DFT results

compound & symmetry & system & theory & remark & result \\
\hline
glassy InGaZnO4 & - & In atom (neighbours O at 2.12, 2.15, 2.17, 2.17 and 2.31 Å; nearest metal Zn at 3.09 Å; 4.99 Å from the defect) at an O vacancy (charge +1; the missing O was bonded to 2 In and 1 Ga; nearest metals Ga at 1.9 Å, In at 2.1 Å, In at 3.0 Å, Ga at 3.7 Å and Ga at 3.7 Å) & HSE06 on r²SCAN geometries & not checked against measurements; a learned potential made the glass; it may ionize in a larger cell; this method's Ga and In couplings were 30 to 70% too small in two measured radicals; the isotropic part lacks core polarization; this form is never the stable one in HSE06 & ¹¹⁵In isotropic hyperfine coupling constant 190 MHz; ¹¹⁵In hyperfine coupling tensor principal component (smallest in magnitude) 188 MHz; ¹¹⁵In HFCC (intermediate-magnitude principal component) 188 MHz; ¹¹⁵In HFCC (largest-magnitude principal component) 195 MHz \\
clean m-HfO2(-111) & - & surface Hf atom (bonded to 6 O, and to O of the adsorbate; 1.3 Å below the adsorbate-free surface's top heavy atom) beside intact adsorbed CO2, coverage 0.76 per nm² & PBEsol ΔSCF on r²SCAN+rVV10 geometries & its lab check passed, but had no case like this; less sure for a transition metal in a compound & XPS chemical shift of Hf 4f7/2 from the substrate component 0.11 eV \\
gas-phase ion-pair formation e⁻ + MgMeCl → MgCl⁺ + CH3⁻ + e⁻ & - & - & ωB97M-V//ωB97X-D3(BJ) & not checked against measurements & thermodynamic threshold (T = 0 K) 10.40 eV \\
Ru & P63/mmc & free-standing 0.64 nm thick (0001) film, 3 atomic layers, with 7.9 F atoms/nm² adsorbed in an ordered layer on the top face, 300 K, current along [11-20] & RPBE on rescaled r²SCAN geometries & not checked against measurements & ballistic conductance per width G/W at -0.2 eV relative to the Fermi level 11.5 G₀/nm; ballistic conductance per width G/W at -0.1 eV relative to the Fermi level 11.7 G₀/nm; ballistic conductance per width G/W at +0.1 eV relative to the Fermi level 11.8 G₀/nm; ballistic conductance per width G/W at +0.2 eV relative to the Fermi level 11.8 G₀/nm \\
first intermediate in the aqueous cleavage of the Si-Si bond of SiHF2-SiH3 (a cluster model of silicon) by OH⁻ & - & 3 further explicit waters, etchant at 1 mol/L, associative path; at this point: adduct & B3LYP-D4/C-PCM & - & Si(central)–Si(leaving) bond length 2.358 angstrom; silicon–oxygen distance in the new bond 1.701 angstrom; ∠(new ligand–central atom–leaving group) 119 deg \\
freestanding 2H-WS2 (monolayer, 4% biaxial tensile strain) with one S interstitial inside the sheet & - & - & hybrid DFT (HSE06) & the same atoms are lower as another defect; an unsure charge correction; such values missed their lab check & (0/2−) CTL above the VBM 1.86 eV; (0/2−) CTL below the CBM -0.48 eV; defect level ε(0/-2) with respect to the vacuum level -4.03 eV \\
wz-GaN with a cation-site Lu concentration of 16.7% & - & (0001) film at -3% biaxial strain, one quasi-random Ga40Lu8N48 cell & r²SCAN+rVV10 & not checked against measurements & open-circuit LA velocity along c, v_L^D 7.09 km/s \\
reactant complex of the gas-phase ligand exchange SiH3N(CH3)2 + AlH(CH3)2 → SiH4 + Al(N(CH3)2)(CH3)2 & - & singlet & r²SCAN-D4//ωB97X-D3(BJ) & not checked against measurements & ΔH(298 K) relative to separated reactants -101.1 kJ/mol \\
C vacancy near the interface of SiO2 on 4H-SiC(11-20) & - & 0.8 Å into the 4H-SiC from interface 2, at a site bonded to 1 O + 3 Si & DFT (r2SCAN) & one site in one model; the defect moves or rebonds away from this site; includes a wider rearrangement of the stack; a charge may be bound only by the small cell; an unsure charge correction; the same calculation in HSE06 missed its lab check & (0/-3) charge transition level above the VBM of 4H-SiC 2.27 eV \\
La_Ru defect in an MIM stack of amorphous SiO2 between Ru(0001) electrodes with an excess of 1.1 O/nm² & - & 1.2 Å from the electrode's outer plane at interface 1, at a site bonded to 1 O + 9 Ru, 10.5×10¹³ per cm² & DFT (PBEsol) & one site in one model; the defect moves or rebonds away from this site; another form of the defect shifts it differently; only its sign was checked against measurements & change in n-type Schottky barrier height, ΔSBH_n (positive with rising EWF) -0.66 eV \\
antiferroelectric O3PbZr & - & substitutional Mg on the Zr site & hybrid DFT (HSE06) & the host's gap is unsure & (0/2−) CTL above the VBM 0.51 eV; (0/2−) CTL below the CBM 3.38 eV \\
RhF* → Rh* + F* on the Si-terminated (011) facet of RhSi (MnP structure type, axes b < a < c) & - & - & r²SCAN+rVV10//rev-vdW-DF2 & the same calculation in rev-vdW-DF2 missed its lab check; a bond is so stretched that an adsorbate may be little more than its pieces & transition-state energy relative to the adsorbed reactant 0.28 eV \\
wurtzite ZnO:Al with 12.5% cation-site substitution and 6.25% of cation sites vacant for charge compensation & - & stress-free, one quasi-random Zn39Al6O48 cell & hybrid DFT (HSE06) & not checked against measurements & electromechanical coupling coefficient k_t² 8.0 % \\
second transition state in the aqueous cleavage of the In-N bond of In(OH)2(H2O)-NHIn(OH)2(H2O) (a cluster model of InN) by H2O2 (keeping its O-O bond) & - & 3 further explicit waters, etchant at 1 mol/L, a path on which the metal first binds the new group; at this point: In-N breaks & ωB97M-V/SMD//B3LYP-D4 & - & WBI of the In–N bond to the leaving group 0.13; q_IAO(central In) 1.55 e; IAO charge on the leaving N -1.01 e \\
Cl adatom on free-standing monolayer GaS & - & - & hybrid DFT (HSE06) & such sites, shapes and spins missed their lab check & Cl Bader charge, charge state 0 -0.59 e; total spin magnetisation (q = -1) 0.0 μB; nearest-neighbor Cl–Ga distance in charge state -1 2.19 angstrom; Cl height above the top atomic layer in charge state -1 2.75 angstrom; Cl Bader charge, charge state -1 -0.63 e \\
4H-SiC & P63mc & Be on C's site, on the quasi-cubic site of C, net spin 2 μB at charge +2 and 3 μB at charge +1, in a metastable form at charge +2 & DD-r²SCAN + one-dimensional multiphonon theory with HSE06 coupling & it has rearranged away from the named sites; one charge is never the lowest (negative U); one vibration describes it poorly; such values missed their lab check badly, and real capture can be far faster & σ_p(T = 300 K) for direct multiphonon capture of a hole at a defect of charge +1 5.6e-17 cm² \\